4H-silicon carbide (space group P6₃mc), C–B defect pair (C_{Si}–B_{Si}), in its lowest form at each charge by DD-r²SCAN (remark: not checked against measurements) -> relaxation volume (charge state +1, electron reservoir at the VBM) -12.6 Å3, relaxation volume of the defect with charge +1, electron chemical potential at the CBM -12.1 Å3, change in formation energy per unit tensile biaxial strain in the (001) plane for charge state +1 with the Fermi level at the valence band maximum 289 meV/%, strain derivative of the defect formation energy for uniaxial stress along [100] (tensile strain positive), charge state +1, E_F at the VBM, minimum over defect orientations 49 meV/%, strain coefficient of the formation energy (tension positive) for uniaxial loading along [100] with free lateral relaxation, most positive over orientations, charge +1, Fermi level at E_V 170 meV/%
zircon-type hafnium silicate, Sn incorporated on the Hf sublattice, net spin 1 μB at charge +1 and 0 μB at charge 0 by HSE06 (remark: from an extrapolated curve; such values missed their lab check) -> E(q = +1, R_eq of q = 0) − E(q = +1, R_eq of q = +1) 1.10 eV, dimensionless Huang–Rhys coupling constant S for the defect relaxing in charge state +1 from its charge 0 geometry 32
α-alumina, vacancy–Ca defect pair (V_{O}–Ca_{Al}), charge 0, spin 1/2, about C1 symmetry, nucleus: O with 4 Al at 1.91 to 1.97 Å, 4.22 Å from the atom with the most spin by r²SCAN on HSE06 geometries -> C_Q(¹⁷O) 2.83 MHz, ∫(ρ↑ − ρ↓) dV over the atom's Voronoi cell 0.033 electrons
Re (space group P63/mmc), free-standing 1.25 nm diameter [2-1-10] nanowire, 23 atoms per repeat by RPBE on rescaled r²SCAN geometries (remark: this method missed its lab check on elements' work functions) -> Φ 4.56 eV
Si(111) with one F on each top Si atom, etch step (*Si)3SiF + Cl(g) → (*Si)2SiClF + *Si• (Cl• breaking the Si-Si back bond), 1.15 nm² cell by HSE06-D3(BJ)//r²SCAN+rVV10 (remark: this method missed its lab check on barriers; a barrierless path may exist; its electronic state is in doubt; semilocal DFT tends to lower or remove radicals' barriers; the saddle may be that of another motion) -> E_TS − E_IS 0.38 eV, activation barrier in the reverse direction 0.55 eV
EtSH adsorbed on graphite(0001), coverage 0.77 per nm², intact by RPBE-D3//r²SCAN+rVV10 (remark: not checked against measurements) -> adsorption energy (negative if bound) -0.37 eV
amorphous indium zinc oxide with an atomic In:Zn ratio of 1:5, In atom (bonded to 4 O; to 5 O without the defect; 2.63 Å from the defect) at an O vacancy (charge 0; the missing O was bonded to 1 In and 3 Zn; nearest metals Zn at 1.3 Å, Zn at 1.5 Å, Zn at 2.1 Å, In at 2.6 Å and In at 3.4 Å) by r2SCAN (remark: not checked against measurements; a learned potential made the glass; includes a lasting rearrangement of the glass; with the core hole its sign may differ) -> initial-state In 1s binding energy relative to the average for indium in the defect-free film 0.63 eV, In 1s BE shift (initial state only, same atom, defective minus pristine) 0.42 eV
Si dangling bond (backed by two Si and one O) with added CH3 near the interface of HfO2/SiO2 on Si(001), 0.5 Å into the Si from interface 4, the lower (001) face of Si against SiO2 by HSE06 (remark: one site in one model; the site was built around H, so may be tight; a lower structure may be missing; its depth differs with its charge; not checked against measurements) -> passivation reaction energy (negative if exothermic) exchanging atoms with graphite and H2 molecules (Fermi level at mid-gap of Si) -2.33 eV, reaction energy for passivation by CH₄ with release of 1/2 H₂ (E_F at Si mid-gap, negative = exothermic) -0.96 eV
the gas-phase oxidative addition Mo(C6H6)(CO)2 + H2O → MoH(C6H6)(OH)(CO)2 by transition-state theory with Eckart tunneling on ωB97M-V//ωB97X-D3(BJ) (remark: this method missed its lab check on rates; may be far slower at low pressure) -> log10 of the high-pressure-limit rate constant (cm³ molecule⁻¹ s⁻¹) at 100 °C -19.2, log10 of the high-pressure-limit rate constant (cm³ molecule⁻¹ s⁻¹) at 200 °C -18.0, log10 of the high-pressure-limit rate constant (cm³ molecule⁻¹ s⁻¹) at 300 °C -17.1, log10 of the high-pressure-limit rate constant (cm³ molecule⁻¹ s⁻¹) at 400 °C -16.4
an O vacancy holding one H in amorphous In-Al-Zn oxide (In:Al:Zn = 3:1:2), mean over sites by DD-PBE0 + transition-state theory with r²SCAN prefactors (remark: a learned potential made the glass; not checked against measurements; in r2SCAN it would probably ionise first at some sites) -> log10 of the hop rate (s⁻¹) for the lowest-barrier jump of metal-bound H to form a hydroxyl, charge state +1, 100 °C 0.3, log10 of the hop rate (s⁻¹) for the lowest-barrier jump of metal-bound H to form a hydroxyl, charge state +1, 250 °C 3.9, log10 of the hop rate (s⁻¹) for the lowest-barrier jump of metal-bound H to form a hydroxyl, charge state +1, 400 °C 6.0
palladium monosilicide (space group Pnma), brittle cleavage parallel to the (101) crystallographic plane, MnP-type structure, axes b < a < c, cut between atomic planes 0.85 Å apart, with Si outermost on both sides by r2SCAN -> tensile stress across the cleavage plane when rigidly opened by 0.15 Å 13.1 GPa, tensile stress across the cleavage plane when rigidly opened by 0.3 Å 20.5 GPa, tensile stress across the cleavage plane when rigidly opened by 0.45 Å 24.0 GPa, tensile stress across the cleavage plane when rigidly opened by 0.6 Å 24.9 GPa, tensile stress across the cleavage plane when rigidly opened by 0.8 Å 22.9 GPa, tensile stress across the cleavage plane when rigidly opened by 1.05 Å 17.6 GPa
molybdenum disilicide (space group I4/mmm), (001) cleavage through a layer of substitutional Ti on Mo sites, C11b structure, 2.44 Ti per nm² or 1 per 4 primitive cells of the plane, neutral cell, cut between atomic planes 1.33 Å apart, with Si outermost on both sides by r2SCAN -> unrelaxed E_sep (opening δ = 2.2 Å) 4.483 J/m², ideal work of separation (rigid, fully separated) 4.844 J/m²
β-Si3N4 (space group P63/m), Ca on Si's site, charge -2 by PBEsol (partly with r²SCAN force constants) + T-matrix (remark: not checked against measurements; the defect's scattering is probably a little low; a charged defect's resonance can depend on the cell's size; this method makes the pure crystal's conductivity far too high) -> ν_res, lowest resonant scattering frequency of phonons, sharp or broad, from phase shifts 3.1 THz
reaction Co(cyclo[CCHCHCHCH])(CO)2* → Co(CO)2* + cyclo[CCHCHCHCH]* on Co/Si-terminated CoSi2(110) by harmonic transition-state theory on r²SCAN+rVV10//rev-vdW-DF2 (remark: the same calculation in rev-vdW-DF2 missed its lab check on barriers) -> log10(k_f/s⁻¹) at 200 °C 4.9, log10(k_f/s⁻¹) at 300 °C 6.6, log10(k_f/s⁻¹) at 400 °C 7.7, log10 of the reverse rate constant in s⁻¹ at 300 °C, per site at unit coverages 7.0
interstitial H near the a-La₂O₃/a-SiO₂ interface, 2.4 Å into the amorphous SiO2 from interface 1, bonded to 1 O at charge +1, bonded to 1 Si at charge -1 by TASK (remark: one site in one model; includes a wider rearrangement of the stack; not converged with the cell's size; the same calculation in HSE06 missed its lab check) -> U_eff = E(q+1) + E(q−1) − 2E(q) at q = 0 -1.76 eV
manganese ad-atom on a single freestanding sheet of 2H-phase WS₂ by HSE06 (remark: such values missed their lab check) -> (+/2+) CTL above the VBM -0.51 eV, (+/2+) CTL below the CBM 2.87 eV, position of the +2/+1 defect transition level relative to E_vac -6.62 eV, (0/+) CTL above the VBM 1.64 eV, (0/+) CTL below the CBM 0.72 eV, position of the +1/0 defect transition level relative to E_vac -4.47 eV
tantalum nitride (space group P6̄2m), Li dissolved, rich limits set by the pure elements or spontaneous vacancies, ignoring other compounds by RPBE on r²SCAN geometries (remark: not checked against measurements; may not be converged with the cell's size; this route is in doubt) -> activation energy for interstitial diffusion at equilibrium under Ta-rich conditions, referenced to the most stable site 5.35 eV, activation energy for interstitial diffusion at equilibrium under N-rich conditions, referenced to the most stable site 7.32 eV
t-phase Hf₀.₂₅Zr₀.₇₅O₂ (P42/nmc) with 6.25% Al (cation-site basis) and 1.56% compensating O vacancies (O-site basis), stress-free, one quasi-random Zr23Hf7Al2O63 cell by LDA (remark: not checked against measurements) -> pseudocubic short-axis length 5.008 Å, second-longest pseudocubic lattice parameter 5.010 Å, longest pseudocubic lattice parameter 5.097 Å
Ta(110) with 0.8×10¹⁴ cm⁻² Cl adsorbed on the terrace, etch step *TaCl2 + *Cl → TaCl3(g) (the Ta is an adatom, and takes Cl from the terrace), 1.23 nm² cell by RPBE//r²SCAN+rVV10 (remark: not checked against measurements; a higher saddle may lie on the way; the saddle may be that of another motion) -> barrier height 0.70 eV, effective barrier including desorption, defined as the largest rise from any state to a later state 3.79 eV
baddeleyite-type hafnium oxide, Ti–Mg defect pair (Ti_{Hf}–Mg_{Hf}), net spin 0 μB at charge 0 and 1 μB at charge -1, in a metastable form at charge -1 by DD-r²SCAN (remark: one charge is never the lowest (negative U); such values missed their lab check) -> luminescence band width at 0 K for capture of an electron by the defect with charge 0 0.62 eV
tetragonal polymorph of ZrO₂ (P42/nmc) with 6.25% of its cation sites taken by Ge and 6.25% by Sn, stress-free, one quasi-random Zr28Ge2Sn2O64 cell by r²SCAN+rVV10 -> volume/cation 33.62 Å3
the gas-phase dissociation Mo(PH3)⁻ (in loosely held pieces) → Mo⁻ + PH3 by ωB97M-V//ωB97X-D3(BJ) (remark: not checked against measurements) -> dissociation energy at 0 K 0.11 eV
reaction Hf(N(CH3)2)4(NH2)* → Hf(HN(CH3)2)(N(CH3)2)3(NH)* on Hf/N-terminated HfN(100) by rev-vdW-DF2 (remark: this method puts whole depositions too far uphill) -> ΔE_rxn (species adsorbed separately) 0.09 eV
Ga vacancy near the interface of SiO₂ on the polar faces of GaN, 1.2 Å into the GaN from interface 2, the N face, (000-1), of GaN against SiO2, at a site bonded to 4 N by HSE06 (remark: one site in one model) -> integrated spin density in charge state +4 1 μB, shortest distance between N atoms on opposite sides of the vacancy, charge state +4 1.26 Å, largest atomic Hirshfeld spin population, on N, charge state +4 0.78 μB
freestanding Hf₀.₅Zr₀.₅O₂ membrane with (111) faces and 5 cation layers, derived from the centrosymmetric Pbcn polymorph, indexed on a 4.9 × 5.7 × 5.2 Å cell, Hf and Zr in alternate planes, with 1 HF taken up on each face per 48 Å² cell by r²SCAN+rVV10 (remark: not checked against measurements; it may have no barrier to the lower form; sensitive to the arrangement of H; only metastable) -> mean bond length of F bound to 1 cation (at the face with the higher vacuum level) 1.95 Å, mean Bader charge of F bound to 1 cation (at the face with the higher vacuum level) -0.73 e, avg. O bond length (O CN = 2, higher-E_vac side) 1.98 Å, avg. O Bader charge (bound to 2 cations, higher-E_vac face) -1.25 e, avg. O bond length (O CN = 3, higher-E_vac side) 2.12 Å, avg. O Bader charge (bound to 3 cations, higher-E_vac face) -1.35 e
molybdenum phosphide (space group P6̄m2), Mn dissolved, rich limits set by the pure elements or spontaneous vacancies, ignoring other compounds by r2SCAN (remark: not checked against measurements) -> activation energy for interstitial diffusion at equilibrium under Mo-rich conditions, referenced to the most stable site 4.35 eV, activation energy for interstitial diffusion at equilibrium under P-rich conditions, referenced to the most stable site 5.76 eV
amorphous gallium zinc oxide with an atomic Ga:Zn ratio of 1:1, O atom (of a hydroxyl; neighbours Zn at 2.05 Å (which has 4 O), Ga at 2.08 Å (5 O), Zn at 2.15 Å (4 O); H at 0.978 Å; 0.98 Å from the defect) at interstitial H (charge +1; as a hydroxyl; nearest metals Zn at 2.4 Å, Ga at 2.4 Å, Zn at 2.4 Å, Ga at 2.6 Å and Zn at 3.0 Å), 1 eV broadening, energy scale calibrated to ZnO's measured peak by r²SCAN with a full core hole (remark: such values missed their lab check; a learned potential made the glass) -> O K-edge onset energy (σ = 0.25 Mb) 534.01 eV, centre of gravity of the oxygen K-edge X-ray absorption spectrum over 528–548 eV 539.16 eV, photon energy hν of the single maximum in the O K-edge photoabsorption cross-section 536.5 eV
wurtzite gallium nitride (space group P6₃mc), Mn–Mg defect pair (Mn_{Ga}–Mg_{Ga}), charge -1, spin 2, about Cs symmetry, nucleus: Ga with 4 N at 1.93 to 1.95 Å, 3.18 Å from the atom with the most spin, mean of 2 alike by HSE06 (remark: the isotropic part lacks core polarization) -> gallium-69 hyperfine parameter along the principal axis of weakest coupling 12.7 MHz, gallium-69 hyperfine parameter along the principal axis of second-strongest coupling 13.6 MHz, largest-magnitude principal value of the ⁶⁹Ga hyperfine tensor 15.8 MHz
CH₃CH₂I(ads) → CH₂CH₂I(ads) + H(ads) on Ir(111) at a CH₂CHCH₂ precoverage of 2.9 nm⁻², 1.03 nm² cell by optB88-vdW//rev-vdW-DF2 (remark: the same calculation in rev-vdW-DF2 missed its lab check on clean surfaces' barriers; the layer rearranges into a higher form than its reference, and a lower one may exist; any barrier to entering the layer is left out; further bonds break past the saddle) -> transition-state energy relative to the gas-phase reactant -0.36 eV
amorphous indium zinc oxide with an atomic In:Zn ratio of 5:1, Zn atom (bonded to 4 O; to 5 O without the defect; 3.07 Å from the defect) at interstitial H (charge -1; as H on metal; nearest metals In at 1.8 Å, In at 1.9 Å, In at 2.1 Å, Zn at 3.1 Å and In at 3.4 Å) by LAK on r²SCAN geometries (remark: such values missed their lab check; a learned potential made the glass; the structure isn't a minimum in HSE06; usually not the lowest form at this charge) -> C_Q(⁶⁷Zn) 44.0 MHz
reaction Zr(cyclo[CCHCHCHCH])(N(CH3)2)3* → Zr(N(CH3)2)3* + cyclo[CCHCHCHCH]* on Al-terminated D023-ZrAl3(110) by r²SCAN+rVV10//rev-vdW-DF2 (remark: this method puts whole depositions too far uphill) -> ΔE_rxn (species adsorbed separately) 0.10 eV
monoclinic gallium oxide, S–Be defect pair (S_{O}–Be_{Ga}), charge +1, at a 4-fold site of Ga and a 3-fold site of O, C1 symmetry, local vibrational mode: the only one by HSE06 at r²SCAN's lattice (remark: its lab check passed, but had no case like this; may lie within the host's longitudinal optical band) -> ω_harm 848 1/cm